Calculated properties

When Y3ZnGa2 in I4/mmm is calculated with r2SCAN, the density of states within about 0.4 eV of the Fermi level is 0.520 states/eV per atom.
We ran r2SCAN on CoGa2O6 in Pnnm (using the IrGa2O6 cell parameters) and found that its density of states within about 0.4 eV of the Fermi level is 0.365 states/eV per atom, its spin polarisation near the Fermi level is -98.81 % and its largest spin moment on one atom is 0.925 μB.
We ran LDA on Sc6CoZn5 in Immm and found that its density of states within about 0.4 eV of the Fermi level is 0.743 states/eV per atom.
We ran PBEsol on V3Mo13 in Amm2 and found that its density of states within about 0.4 eV of the Fermi level is 0.570 states/eV per atom.
We ran r2SCAN on RhCu4Al7 in Cmm2 (under 16 GPa) and found that its density of states within about 0.4 eV of the Fermi level is 0.284 states/eV per atom.
When TiHf2NbO8 in Cm is calculated with r2SCAN (remark: doubtful: the average over energy may be far from the value at the Fermi level itself, and can even change the other way), the density of states within about 0.4 eV of the Fermi level is 0.550 states/eV per atom.
We ran rev-vdW-DF2 on HfSn3S4Se2Te2 in Cm ((001) in-plane biaxial strain of -1.6%) and found that its density of states within about 0.4 eV of the Fermi level is 0.273 states/eV per atom, its energy relative to the unstrained cell is 2.764 meV/atom and its mean in-plane stress, positive in tension is -1.022 GPa.
When Nb4TiC3 in P63/mmc (under 4 GPa) is calculated with r2SCAN, the density of states within about 0.4 eV of the Fermi level is 0.616 states/eV per atom.
We ran optB88-vdW on La4In3 in R-3 and found that its density of states within about 0.4 eV of the Fermi level is 1.173 states/eV per atom.
We ran r²SCAN+SOC on Ag12Al5Ga in P-62m and found that its density of states within about 0.4 eV of the Fermi level is 0.262 states/eV per atom.
We ran HISS on PdTi7Ge4 in P-3m1 and found that its density of states within about 0.4 eV of the Fermi level is 0.441 states/eV per atom.
We ran r²SCAN+D3(BJ) on TaMo3Se8 in P-6m2 ((0001) in-plane biaxial strain of +1.6%) and found that its density of states within about 0.4 eV of the Fermi level is 0.193 states/eV per atom, its energy relative to the unstrained cell is 7.082 meV/atom and its mean in-plane stress, positive in tension is 3.437 GPa.
We ran HSE06 on Ta3O8 in Pmma (+1.5% [010] uniaxial strain) and found that its density of states within about 0.4 eV of the Fermi level is 0.330 states/eV per atom, its energy relative to the unstrained cell is 5.811 meV/atom and its uniaxial stress, positive in tension is 9.092 GPa.
We ran HSE06 on Zn4Pd6SnPb in C2/m (using the Mg4Pd6SnPb cell parameters) and found that its density of states within about 0.4 eV of the Fermi level is 0.319 states/eV per atom.
When Ba3Cu6SiGe2 in C2/m is calculated with optB88-vdW, the density of states within about 0.4 eV of the Fermi level is 0.429 states/eV per atom.
We ran AM05 on TiWAl10 in P312 and found that its density of states within about 0.4 eV of the Fermi level is 0.505 states/eV per atom and its largest spin moment on one atom is 0.000 μB.